First-principles data

According to r2SCAN, Ag$_3$TiS$_4$ (No. 121) has a number of electrons in occupied 4d states per Ag atom of 9.7, an occupied Ag 4d band center relative to the Fermi level of -3.32 eV, a number of electrons in occupied 3d states per Ti atom of 2.6, an occupied Ti 3d band center relative to the Fermi level of -2.24 eV, a number of electrons in occupied 3p states per S atom of 4.8 and an occupied S 3p band center relative to the Fermi level of -2.74 eV.
According to r2SCAN, Ni$_2$Rh$_5$Pt (No. 139) has a modulus of the Ni atomic spin moment with SO coupling of 1.01 μ_B, a modulus of the Rh atomic spin moment with SO coupling of 0.52 μ_B, a modulus of the Pt atomic spin moment with SO coupling of 0.21 μ_B and a net spin magnetisation including spin-orbit coupling of 4.58 μB per formula unit.
According to r2SCAN, K$_3$Pd$_3$P$_2$ (No. 166) has an unscreened Drude ħω_p of 2.00 eV, a minimum unscreened ħω_p over polarizations of 1.90 eV, an absorptance averaged over the solar spectrum in the opaque limit of 63 %, a T$_{lum}$ (film thickness 10 nm) of 70 %, a spectral width of the hyperbolic regime of 0.00 eV and a mean ε2 over 800–2500 nm (interband only, no Drude term) of 15.
At the r2SCAN+U level, YUCl$_6$ (No. 148) shows an average Bader charge of Y of 2.21 e, an average Bader charge of U of 2.18 e and an average Bader charge of Cl of -0.73 e.
At the r2SCAN+U level, Ba$_2$YNpO$_6$ (No. 12) shows a shortest Np–O bond length of 2.14 Å, a shortest Y–O bond length of 2.25 Å and a shortest Ba–O bond length of 2.71 Å.
At the r2SCAN level, WO$_3$ (No. 113) shows a formation energy per atom of -2.30 eV per atom. Experimentally, WO3 (P21/c) has a formation enthalpy of -836.8 kJ/mol, or -2.1682 eV/atom (298 K).
According to r2SCAN shifted to the HSE06 gap + spin-orbit coupling, Rb2Mg2BiAs (P4mm) has a calculated absorption edge offset above E$_g$ of 0.40 eV, a direct absorption onset at α = 10 μm⁻¹ of 2.27 eV, a 589 nm absorption coefficient due to k-conserving transitions of 6.1 per μm and a theoretical maximum power conversion efficiency of a 0.5 μm thick solar cell from direct absorption of 19.0 %.
At the r2SCAN+U+rVV10 level, TlCaMnCl$_6$ (No. 147) shows a number of electrons in occupied 6s states per Tl atom of 1.5, a barycentre of the filled part of the Tl 6s band referenced to the valence band edge E$_v$ of -3.83 eV, a number of electrons in occupied 6p states per Tl atom of 1.0, a number of electrons in occupied 3d states per Mn atom of 5.2, a barycentre of the filled part of the Mn 3d band referenced to the valence band edge E$_v$ of -2.80 eV and a number of electrons in occupied 3p states per Cl atom of 5.6.
According to r2SCAN, tetragonal Rh₂UGe₂ (#129) has a calculated band gap with SOC of 0.00 eV. In the lab, Rh2UGe2 (phase not stated) shows a band gap of 0 eV (a metal, no gap).
According to r2SCAN+rVV10, RbCu$_2$SnCl$_8$ (No. 2) has a mean atomic volume of 26.2 Å3/atom.
At the r2SCAN level, Nb$_2$WZn (No. 123) shows a modulus of rigidity (G) of 84.6 GPa, a Young's modulus E of 221 GPa, a Poisson's ratio of 0.31, a density ρ of 11 g/cm³, a bulk modulus (K) of 190 GPa and a universal elastic anisotropy index of 0.09.
At the r2SCAN level, Fe$_6$Pd$_{12}$Zn (No. 148) shows a Fe 3d projected DOS at the Fermi level (states/eV per Fe atom) of 0.92, a Pd 4d projected DOS at the Fermi level (states/eV per Pd atom) of 0.28 and a Zn 3d projected DOS at the Fermi level (states/eV per Zn atom) of 0.010.
At the r2SCAN+rVV10 level, LaTeBr (No. 62) shows a m$_e$* along b of 0.47 m_e, an electron mass parallel to the a-axis of 0.56 m_e and an electron m* (∥ c) of 0.70 m_e.
According to r2SCAN, KRhF6 (R-3m) has an electron band mass of 22.00 m_e.
According to r2SCAN+U, NaMgCo2F8 (Cmmm) has a mean atomic volume of 11.7 Å3/atom.
At the r2SCAN+rVV10 level, C$_{19}$H$_{16}$N$_2$O (No. 2) shows a mean atomic volume of 9.3 Å3/atom.